{"compound": "the gas-phase dissociation ZrH(NHMe)3⁻ → Zr(NHMe)3 + H⁻", "method": "ωB97M-V//ωB97X-D3(BJ)", "remark": "not checked against measurements; the ion is at best metastable", "dissociation energy D_0 [eV]": 2.18}